{"compound": "SnSiGe2", "space_group": "Pmc21", "method": "HSE06", "formation energy [eV/atom]": 0.1}
{"compound": "Li2MgHgN2", "space_group": "R3m", "method": "PET-OMat-S (machine-learned potential)", "formation energy [eV/atom]": -0.2}
{"compound": "Co2CuAl5", "space_group": "Pm", "method": "r2SCAN", "formation energy [eV/atom]": -0.2}
{"compound": "Ac2NTeI", "space_group": "C2/m", "method": "r2SCAN+D3(BJ)", "formation energy [eV/atom]": -1.8}
{"compound": "Bi2SbAsSe2Te4", "space_group": "Pm", "method": "r2SCAN+rVV10", "formation energy [eV/atom]": -0.2}
{"compound": "InYAl", "space_group": "P6_3/mmc", "method": "PBEsol", "formation energy [eV/atom]": -0.5}
{"compound": "Y6Sb3Te2Se", "space_group": "C2/m", "method": "MACE-MPA-0 (machine-learned potential)", "formation energy [eV/atom]": -1.4}
{"compound": "In4N2PAs", "space_group": "P3m1", "method": "HSE06", "remark": "doubtful: it includes the strain energy of another functional's geometry", "formation energy [eV/atom]": 0.1}
{"compound": "Pb5Ge2S5Se2", "space_group": "R3m", "method": "LAK", "remark": "doubtful: it includes the strain energy of another functional's geometry", "formation energy [eV/atom]": -0.5}
{"compound": "sodium monouranate", "space_group": "I4/mmm", "method": "PBEsol", "formation energy [eV/atom]": -2.5, "observed": "Na2UO4 (α, Pbam): formation enthalpy = -1892.4 kJ/mol (298.15 K, solution calorimetry)"}
{"compound": "Sc6YGaO12", "space_group": "R-3", "method": "HSE06", "formation energy [eV/atom]": -3.5}
{"compound": "NaAgF2", "space_group": "P6_3/mmc", "method": "PBEsol", "formation energy [eV/atom]": -1.8}
{"compound": "BaNiBr6", "space_group": "R-3m", "method": "HSE06", "formation energy [eV/atom]": -1.1}
{"compound": "nickel monoboride", "space_group": "I4_1/amd", "method": "r2SCAN", "formation energy [eV/atom]": -0.2, "observed": "NiB (orthorhombic, Cmcm): formation enthalpy = -46.4 kJ/mol, or -0.24 eV/atom (298 K)"}
{"compound": "Zr8ZnCdGa2", "space_group": "P422", "method": "r2SCAN+SOC", "formation energy [eV/atom]": -0.3}
{"compound": "Rb2HgZnF6", "space_group": "Fm-3m", "method": "PET-MAD-S 1.6 (machine-learned potential)", "formation energy [eV/atom]": -2.5}
{"compound": "KCuSe", "space_group": "Cmcm", "method": "HSE06", "formation energy [eV/atom]": -0.8}
{"compound": "cadmium hafnate", "space_group": "Cmcm", "method": "r2SCAN", "formation energy [eV/atom]": -2.7}
{"compound": "Zr2MoIn", "space_group": "P4/mmm", "method": "LDA", "formation energy [eV/atom]": -0.3}
{"compound": "Na5CuSbAs", "space_group": "R3m", "method": "r2SCAN", "formation energy [eV/atom]": -0.5}
{"compound": "LiCl3", "space_group": "R-3m", "method": "MACE-MPA-0+D3(BJ) (machine-learned potential)", "formation energy [eV/atom]": -1.1}
{"compound": "LaCuGaAl2", "space_group": "Imm2", "method": "MS2", "remark": "doubtful: it includes the strain energy of another functional's geometry", "formation energy [eV/atom]": -0.5}
{"compound": "Sn3As2Se3S3", "space_group": "P1", "method": "PBEsol", "formation energy [eV/atom]": -0.2}
{"compound": "potassium tetrafluorogallate", "space_group": "P4/mmm", "method": "PBEsol", "formation energy [eV/atom]": -2.7}
{"compound": "Zr2CSn", "space_group": "R-3m", "method": "optB86b-vdW", "formation energy [eV/atom]": -0.8}
{"compound": "SrYNO", "space_group": "P4/mmm", "method": "PBEsol", "formation energy [eV/atom]": -2.2}
{"compound": "Pt3GeSe4Te4", "space_group": "Cm", "method": "LDA", "remark": "doubtful: it includes the strain energy of another functional's geometry", "formation energy [eV/atom]": -0.2}
{"compound": "CsKRb2Mg4P4", "space_group": "I4mm", "method": "HSE06", "formation energy [eV/atom]": -0.7}
{"compound": "LiLuNiSn", "space_group": "F-43m", "method": "LDA", "formation energy [eV/atom]": -0.7}
{"compound": "HfRhPdZn", "space_group": "I-4m2", "method": "r2SCAN", "formation energy [eV/atom]": -0.8}
{"compound": "Ti2Cu2C", "space_group": "R-3m", "method": "r2SCAN", "formation energy [eV/atom]": -0.3}
{"compound": "Cu2ZnY2Se5", "space_group": "Cm", "method": "PBEsol", "formation energy [eV/atom]": -0.9}